Calculated properties

When ZnZrF$_6$ (space group P$\bar{3}$1c, trigonal) (in the unit cell of ZnTiF$_6$) is calculated with DFT (PBEsol), the bulk modulus is 49 GPa. We ran PET-OMAD-S (machine-learned potential) on Na$_3$TaSe$_4$ (space group I$\bar{4}$2m, tetragonal) and found that its bulk modulus is 20 GPa. We ran PET-OMat-S (machine-learned potential) on Co$_9$InSn$_2$ (space group P4/mmm, tetragonal) and found that its bulk modulus is 146 GPa. When Ga2AsP (space group Pmc21) is calculated with GAM, the bulk modulus is 65 GPa. When SrLi$_6$Zn$_4$ (space group P$\bar{6}$m2, hexagonal) is calculated with MACE-MPA-0 (machine-learned potential), the bulk modulus is 23 GPa. When AuCu$_2$InSn$_4$ (space group P$\bar{3}$m1, trigonal) is calculated with MACE-MPA-0 (machine-learned potential), the bulk modulus is 57 GPa. When Ti$_3$VC$_2$N$_2$ (space group R$\bar{3}$m, rhombohedral) is calculated with PET-OMAD-S (machine-learned potential), the bulk modulus is 274 GPa. We ran SevenNet-0 (machine-learned potential) on ZnTiF$_6$ (space group P$\bar{3}$1c, trigonal) and found that its bulk modulus is 26 GPa. When Ga$_3$PAs$_2$ (space group I$\bar{4}$m2, tetragonal) is calculated with PET-OMat-S (machine-learned potential), the bulk modulus is 64 GPa. When MnNi3 (space group P63/mmc) is calculated with DFT (PBEsol), the bulk modulus is 196 GPa. We ran hybrid DFT (HSE06) on WCo (space group Pmma, orthorhombic) and found that its bulk modulus is 317 GPa. We ran DFT (r2SCAN) on MgHf$_3$N (space group Pm$\bar{3}$m, cubic) and found that its bulk modulus is 148 GPa.